Task: estimate the LAK on r2SCAN geometries result for an O atom (bonded to 1 Ga and 3 Zn; to 1 Ga and 2 Zn without the defect; 2.84 Å from the defect) at interstitial H (charge -1; as a hydroxyl; nearest metals Ga at 2.6 Å, Zn at 2.6 Å, Ga at 2.7 Å, Zn at 2.7 Å and In at 3.0 Å) in amorphous InGaZnO4 (cooled at 270 K/ps) (remark: such values missed their lab check; a learned potential made the glass; it may ionize in a larger cell; metals trap two of the electrons, and in HSE06 such forms are almost never as stable as charge +1; includes a lasting rearrangement of the glass).
Answer: nuclear quadrupole coupling constant C_Q of ¹⁷O -1.81 MHz